Computed values

Within ωB97M-V/C-PCM//B3LYP-D4, the HF2⁻-induced splitting of the Sc–O bond in a water-solvated scandium silicate cluster (Sc(OH)2(H2O)-OSi(OH)3) (3 additional explicit water molecules, 1 M etchant, pathway in which the metal first binds the incoming group) (remark: this method missed its lab check; includes the metal's uptake of water; the metal may hold too few waters; forms with a further bridge, which can be much lower, were left out) is found to have a Gibbs energy ΔG at 25 °C of the third intermediate referenced to the separated reactants (uncleaved bond, new ligand other than water at the metal centre) of -108.4 kJ mol⁻¹, a G(TS4) − G(separated reactants) for Sc-O cleavage at 25 °C of -90.2 kJ mol⁻¹ and a free energy of the product complex with respect to the isolated reactants at 25 °C of -113.7 kJ mol⁻¹.
Y-site Nb (NbY) in trigonal YOF was studied in HSE06 (remark: a further charge may be stable), where its upper limit of the stable charge-state range equals 2 e.
An O atom (bonded to 1 In and 2 Zn; 3.73 Å from the defect) at interstitial H (charge -1; as a hydroxyl; nearest metals Zn at 2.5 Å, In at 2.5 Å, Zn at 2.5 Å, Zn at 2.6 Å and In at 2.7 Å) in amorphous In-Ga-Zn oxide (In:Ga:Zn = 2:1:3) was studied in LAK on r²SCAN geometries (remark: such values missed their lab check; a learned potential made the glass; it may ionize in a larger cell; metals trap two of the electrons, and in HSE06 such forms are almost never as stable as charge +1), where its C_Q (e²qQ/h) of ¹⁷O equals 3.91 MHz.
Zr-site Ni (NiZr) in baddeleyite (ZrO2) (charge -2, spin 1, about C1 symmetry, nucleus: Ni with 5 O at 1.98 to 2.27 Å, part of the defect and with the most spin) was studied in r²SCAN on HSE06 geometries, where its net unpaired spin inside the atomic Voronoi polyhedron equals 1.704 electrons.
Within r²SCAN on r²SCAN+rVV10 geometries, a C atom (bonded to 3 H and Al; one of 2 alike) of intact adsorbed AlMe3 on clean a-Al2O3 slab (adsorbate coverage of 0.90 per nm²) (remark: one small patch, and a learned potential made the glass; at best metastable, as a reacted form is lower) is found to have a Bader charge on C in the ground state of -0.76 e, a q_Bader(C) with the core hole (hole charge included) of -1.37 e, a Bader electrons gained by the adsorbate upon core-hole creation (overestimates the charge transfer) of 0.06 and a spread of the C 1s initial-state shifts across like atoms (highest minus lowest) of 0.17 eV.
the reaction Hf(CH3O)(MeCp)2(CH3)(g) + SiCl4(g) → HfSi(s) + 2 cyclo[C(CH2)CHCHCHCH](g) + CO(g) + CH4(g) + 4 HCl(g) was studied in optB88-vdW//rev-vdW-DF2 (remark: this method missed its lab check, putting depositions too far uphill), where its electronic energy change of the reaction, ΔE equals 8.76 eV, its ΔG at 200 °C with each gas at 1 bar equals 4.02 eV, its ΔG at 300 °C with each gas at 1 bar equals 3.17 eV and its ΔG at 400 °C with each gas at 1 bar equals 2.32 eV.
Within r²SCAN+rVV10, perovskite SrHfO3 with 1 In for Hf and 1 interstitial H in 8 formula units (lowest arrangement found, stress-free, space group P1) (remark: not checked against measurements) is found to have an average Sr bond length of 2.674 Å, a length of the shortest bond to any strontium atom of 2.446 Å, an effective coordination number (ECN) of strontium of 7.9, a greatest distance of any Sr atom from its ideal site of 0.29 Å, an average Hf bond length of 2.080 Å and a length of the shortest bond to any hafnium atom of 1.957 Å.
Within HSE06, a vacancy–B defect pair (VSi–BC) in 4H-SiC (on the hexagonal site of Si and the quasi-cubic site of C, magnetic moment 1 μB at charge +2 and 0 μB at charge +1, metastable configuration at charge +1) (remark: it has rearranged away from the named sites; a lower state was found; one charge is never the lowest (negative U); the same atoms are lower as another defect; such barriers missed their lab check, and real ones can be far lower) is found to have a classical electron capture barrier at charge +2 from the configuration coordinate diagram of 1.74 eV, a Marcus barrier for electron capture in charge state +2 of 1.70 eV, a hole capture barrier Eb (classical, CCD, initial charge state q = +1) of 1.58 eV and a non-radiative hole-capture barrier by Marcus theory, starting from charge state +1 of 0.76 eV.
One impact of a neutral 25 eV Ar atom on clean β-Si3N4 (0001) surface after reconstruction (normal incidence, impact line 0.67 Å from a N atom 0.5 Å below the top and 1.64 Å from a Si atom 0.9 Å below the top, slab at 0 K, at peak force on the projectile) was studied in r2SCAN (remark: not checked against measurements; one trajectory, not a mean), where its potential energy U, with U = 0 for the slab at rest and the projectile infinitely far away equals 8.88 eV.
The band of the skeletal bend at Mo bonded to five F and three Ru (mixed with the skeletal bend at Ru bonded to F and 9 Ru; one mode per cell) at the reacting site after the step MoF6 → MoF5* + F* on bare (0001)-oriented Ru (supercell cross-section 1.0 nm²) was studied in PBEsol (remark: such values missed their lab check in r2SCAN+rVV10; the product may have lower forms), where its harm. freq. equals 307 1/cm.
Within optB86b-vdW on r²SCAN geometries, W-site Rh (RhW) in tungsten carbide (WC) in P-6m2 (chemical-potential range limited by precipitation of the pure elements or by vacancies forming spontaneously, without other compounds as competing phases) (remark: not checked against measurements) is found to have a solution energy of Rh under W-rich conditions, relative to bulk Rh of 2.18 eV and a solution energy of Rh under C-rich conditions, relative to bulk Rh of 1.69 eV.
Within TASK, C_O near the a-SiO2/a-InGaZnO4 interface (d_int = 1.7 Å (in a-InGaZnO4, from interface #1)) (remark: one site in one model; one charge is only metastable; the glass itself may hold the carrier; includes a wider rearrangement of the stack; an unsure charge correction; the same calculation in HSE06 missed its lab check) is found to have a defect level (+4/+3) above EV of a-InGaZnO4 of 2.76 eV.
Within r2SCAN, an O atom (bonded to 4 Zn; 2.90 Å from the defect) at an O vacancy holding one H (charge +1; as H on metal; the missing O was bonded to 1 Ga and 2 Zn; nearest metals Zn at 1.8 Å, Ga at 1.8 Å, Ga at 2.8 Å, Zn at 2.9 Å and Zn at 3.4 Å) in a-In–Ga–Zn–O with cation ratio In:Ga:Zn = 1:3:6 (remark: not checked against measurements; a learned potential made the glass; without the cell's charged background, about 0.2 eV higher per unit of positive charge; with the core hole its sign may differ) is found to have a ΔEB(O 1s, initial state) with respect to the pristine-film O average of 0.13 eV and an initial-state O 1s core-level binding energy shift relative to the same atom in the defect-free structure of 0.13 eV.
The etch step (*Ge)3GeCl + Cl2(g) → (*Ge)2GeCl2 + *GeCl (Cl2 breaking the Ge-Ge back bond) on (111) surface of germanium with every outermost atom terminated by a single hydrogen atom (supercell cross-section 1.25 nm²) was studied in r²SCAN+rVV10 (remark: a ligand bridges two atoms, which the equation doesn't show; other bonds change too), where its zero-point term in the energy of reaction, referenced to the separated reactants equals 0.02 eV.
An ordered monolayer of the thiol C6H5F9S (R-SH → RS* + H*, R = 1H,1H,2H,2H-perfluorohexyl, H* on a surface anion) on uncoated rutile-phase SnO2(110) (molecules packed at 3.11 per nm², 2 to a cell) was studied in r²SCAN+rVV10 on rev-vdW-DF2 geometries (remark: not checked against measurements; sensitive to the slab's thickness), where its energy change per molecule on reaction of the gas with the uncoated surface (negative if energy is released) equals -2.56 eV.
substitutional Br at the Si site 0.7 Å below the Si/Ti-terminated TiSi(210) surface (axes b < c < a, Br relaxes off the site) was studied in r²SCAN+rVV10 on rescaled rev-vdW-DF2 geometries (remark: the same calculation in rev-vdW-DF2 missed its lab check on pure metals), where its substitution energy ΔE_sub (Br source: HBr gas minus 0.5 H2, Si sink: solid Si) equals 0.23 eV and its E_seg (vs. equivalent site 5.0 Å deep, negative when this site is preferred) equals -3.04 eV.
Within r2SCAN, wurtzite CdS (P63mc) with Cl on 2.78% of the S sites (5.5×10²⁰ cm⁻³) (periodic array of neutral dopants, at the undoped r2SCAN+rVV10 lattice, no spin-orbit coupling) (remark: not checked against measurements) is found to have a Fermi energy measured from the bottom of the conduction band in the dopant-free host with as many added electrons and a uniform neutralizing background of 0.950 eV.
Within RPBE on r²SCAN geometries, Ca diffusing by the vacancy mechanism in Ir in Fm-3m (occupying the Ir lattice site, associated with a missing Ir atom) (remark: the same calculation in r2SCAN missed its lab check on differences between solutes) is found to have an intrinsic diffusion activation energy (equilibrium vacancies) of 3.43 eV and an activation energy of diffusion at a fixed vacancy concentration of 1.95 eV.
Within rev-vdW-DF2, CH3CNC(CH2)CH2 on θ-CuAl2(101), Al/Cu termination is found to have a q_ads (Bader) of -1.71 e, an adsorption-induced work function shift Δφ for a surface area of 1.41 nm² per adsorbate of -0.53 eV and an ω_max of the adsorbate (harmonic) of 3148 1/cm.
Within ωB97X-D3(BJ), the transition state of the gas-phase protolysis CrO2Cl2 + CH3CH(CH3)OH → CrO2(CH3CH(CH3)O)Cl + HCl (along the singlet reaction coordinate) is found to have a distance between the Cr and Cl atoms of the bond being broken of 2.78 Å, a breaking-bond Cr-Cl MBO of 0.44, a distance between the H and O atoms of the bond being broken of 1.18 Å, a breaking-bond H-O MBO of 0.43, a r(Cr–O) for the bond being formed of 1.87 Å and a Mayer bond order between the bond-forming Cr and O atoms of 0.66.
Within optB88-vdW on rev-vdW-DF2 geometries, an ordered monolayer of the carboxylic acid C13H26O2 (R-COOH → RCOO* + ½ H2, R = dodecyl) on Ni(111) (clean surface) (molecules packed at 3.85 per nm², 1 to a cell) (remark: this kind of calculation missed its lab check; such changes were mostly too negative; noisy by about 0.05 eV) is found to have a work function shift relative to the uncoated surface of -1.28 eV.
Within ωB97M-V//ωB97X-D3(BJ), the gas-phase ion-pair formation e⁻ + NbCl4(OtBu) → NbCl3(OtBu)⁺ + Cl⁻ + e⁻ (remark: not checked against measurements) is found to have a thermochemical threshold Eth(0 K) of 6.38 eV.
The reaction Ga(C2H5)2* → GaC2H5* + H* + C2H4(g) (β-hydride elimination; the group's β H atom goes to a surface Al atom that is three or more bonds from its site) at two bonded surface atoms (Al-H and As-Ga(C2H5)2) on otherwise clean AlAs(110) surface (periodic surface cell, 1.36 nm²) was studied in r²SCAN+rVV10, where its Bader charge on the reacting Al atom in the transition state equals 2.03 e, its Bader charge on the reacting Ga atom in the transition state equals 1.09 e and its Bader charge on the reacting H atom in the transition state equals -0.48 e.
Within PW6B95-D3(BJ)//ωB97X-D3(BJ), the post-reaction complex of the gas-phase protolysis RuHCl3 + H2 → RuH2Cl2 + HCl (S = 0) (remark: not checked against measurements; a ground state's spin is unsure) is found to have a H(298 K) − ΣH(free reactants, 298 K) of 20.7 kJ mol⁻¹.